First-principles data

Al3 Ga1 Mg4 Se6 Te4 (Cm) by PET-OMAD-S+D3(BJ) (machine-learned potential) → energy of formation -0.7 eV per atom
Hg4 S3 Se1 (Cm) by r2SCAN → energy of formation -0.2 eV per atom
NiAs-type MgSe by HSE06 → energy of formation -1.4 eV per atom [experimental value: MgSe (phase not stated): formation enthalpy = -1.41 eV/atom (298 K)]
Li3 P1 Se4 (I-42m) by PBEsol → energy of formation -0.7 eV per atom
Al3 Ga1 In1 Sb5 (R3m) by PBEsol → energy of formation -0.1 eV per atom
Ru4 Sc1 Sn3 (I4/mmm) by HSE06 (remark: doubtful: it includes the strain energy of another functional's geometry) → energy of formation -0.6 eV per atom
Mg6 Y2 Zr1 (P6/mmm) by r2SCAN+rVV10 (remark: doubtful: it includes the strain energy of another functional's geometry) → energy of formation 0.0 eV per atom
Au1 C2 Cu1 V4 (P-6m2) by GAM (remark: doubtful: it includes the strain energy of another functional's geometry) → energy of formation 0.0 eV per atom
Ca4 O5 S3 Sn2 (Pm) by HSE06 → energy of formation -2.0 eV per atom
Hf1 Ni1 Si2 Ti1 (Pmc21) by MS-B86bl → energy of formation -0.7 eV per atom
Ca1 Rh5 Y4 (P4/mmm) by LDA (remark: doubtful: it includes the strain energy of another functional's geometry) → energy of formation -0.7 eV per atom
Li2 Na1 Rh3 S6 (R-3) by HSE06 → energy of formation -1.0 eV per atom
Br1 Dy1 S1 (Pmmn), 2D form, 1 layer by rVV10 → energy of formation -2.1 eV per atom
Cd3Hg2S2Se3 (R3m) by PBEsol → energy of formation -0.4 eV per atom
Mo3As2P (R32) by SCAN (remark: doubtful: it includes the strain energy of another functional's geometry) → energy of formation -0.4 eV per atom
Au1 Bi1 Sn2 (R3m) by PBEsol → energy of formation -0.1 eV per atom